{"compound": "HfTi2O6", "space_group": "Cm", "method": "DFT (LDA)", "calculated largest energy gap near the Fermi level [eV]": 2.334, "calculated energy separation between the highest filled and lowest empty states [eV]": 2.334}
{"compound": "SnGe3O8", "space_group": "C2", "method": "BLYP", "calculated largest energy gap near the Fermi level [eV]": 3.007, "calculated energy separation between the highest filled and lowest empty states [eV]": 3.007}
{"compound": "Ca4MgSe5", "space_group": "R-3m", "system": "neutral missing selenium atom (site 2 of 3), 40-atom cell", "method": "DD-RSH-CAM+SOC", "calculated largest energy gap near the Fermi level [eV]": 1.674, "calculated energy separation between the highest filled and lowest empty states [eV]": 1.421}
{"compound": "In5Al3P5As3", "space_group": "P3m1", "system": "Se substituting for As (site 1 of 3), 1 in 9", "method": "DFT-PBEsol", "calculated largest energy gap near the Fermi level [eV]": 0.450, "calculated energy separation between the highest filled and lowest empty states [eV]": 0.000}
{"compound": "BeZn3Te4", "space_group": "P-43m", "system": "iodine at the tellurium position, 1 in 16", "method": "DFT-PBEsol", "calculated largest energy gap near the Fermi level [eV]": 1.674, "calculated energy separation between the highest filled and lowest empty states [eV]": 0.000}
{"compound": "CaZnTeO5", "space_group": "C2/c", "method": "DFT-r2SCAN", "calculated largest energy gap near the Fermi level [eV]": 2.648, "calculated energy separation between the highest filled and lowest empty states [eV]": 2.648}
{"compound": "InGa2N3", "space_group": "Pmn21", "system": "Sn substituting for In, 1 in 4", "method": "BEEF-vdW", "calculated largest energy gap near the Fermi level [eV]": 0.364, "calculated energy separation between the highest filled and lowest empty states [eV]": 0.000}
{"compound": "monoclinic trilithium hexafluorovanadate", "system": "neutral missing fluorine atom (site 1 of 9), 60-atom cell", "method": "HISS", "remark": "doubtful", "calculated largest energy gap near the Fermi level [eV]": 3.474}